Simulation summary

PBEsol+DMFT predicts that Co substituting for Ni in NiSnSb (space group Pmn21) (1 in 8) has a maximum long-time d-shell magnetic moment in the paramagnetic phase of 0.129 μB and a largest instantaneous d-electron local moment of 1.346 μB.

HSE12s gives a (110)-oriented slab of Sn₃AsTe₂ (about 12 Å thick (on the ordered crystal's own axes), with Ti for the outermost Sn) a maximum atom-resolved spin moment of 1.584 μB.

r²SCAN predicts that the point defect Cl_N (next to 3 Mo and 3 Ru) in molybdenum chromium ruthenium nitride (Mo₂CrRuN₄) (space group P3̄m1) (1 in 16) has a lattice constant a of 2.871 Å, a lattice parameter c of 11.85 Å, a mean dopant-site bond length (CN = 6) of 2.566 Å and a ΔV/V (per-atom volumes) of 11.26 %.

Measurements on undoped NiMoO4 (C2/m) find a band gap of 2.2 eV. HSE06 gives Au substituting for Mo (site 2 of 2) in α-NiMoO4 (space group C2/m) (1 in 4) a computed largest eigenvalue gap in the neighborhood of the Fermi level of 0.819 eV, a computed occupied-unoccupied gap of 0.819 eV, a cell spin magnetic moment of 7 μB and a maximum atom-resolved spin moment of 1.729 μB.

SG4 gives the point defect La_K in potassium hafnium tantalum oxide (K₂HfTaO₆) (space group Fm3̄m) (1 in 8) a substitution energy of -7.99 eV.

r²SCAN predicts that the point defect V_Si⁰ (site 3 of 4) in Sn₃Si₄C₃ (space group P1) (30-atom cell) (remark: doubtful: a label or description may not fit the structure that was computed) has an electronic density of states near the Fermi level (within about 0.4 eV) of 0.197 states/eV per atom.

Measurements on MnRhSb (F-43m) find a saturation moment per atom of 1.21 μB (C1_b half-Heusler). PBEsol+SOC predicts that manganese rhodium antimonide (MnRhSb) (space group F4̄3m) has a total magnetic moment per atom of 1.07 Bohr magnetons per atom.

PBEsol gives hafnium germanide (Hf₂Ge) (space group I4/mcm) an electronic density of states near the Fermi level (within about 0.4 eV) of 0.476 states/eV per atom.

r²SCAN predicts that the point defect Ti_V (site 3 of 3) in hafnium vanadium indium carbide (HfV₃In₂C₂) (space group P3m1) (1 in 12) has a lattice constant a of 3.099 Å, a lattice parameter c of 13.88 Å, a mean dopant-site bond length (CN = 3) of 2.120 Å and a ΔV/V (per-atom volumes) of 0.822 %.

r2SCAN+rVV10 predicts that the point defect Liᵢ⁰ in ordered AlAs₀.₈Sb₀.₂ (space group Imm2) (30-atom cell, from the pure elements) has an energy of formation of 0.44 eV.

r²SCAN gives the point defect Zn_Ga (site 1 of 2) in strontium gallium oxide (SrGa₄O₇) (space group C2/c) (1 in 8) a lattice constant a of 13.56 Å, a lattice parameter b of 9.307 Å, a lattice parameter c of 5.673 Å, a mean dopant-site bond length (CN = 4) of 1.937 Å and a ΔV/V (per-atom volumes) of 0.669 %.

r²SCAN predicts that the (001) surface of potassium thallium chloride (KTlCl₄) (space group I4₁/a) (3.8 Å film) has a surface energy σ of 0.11 J/m².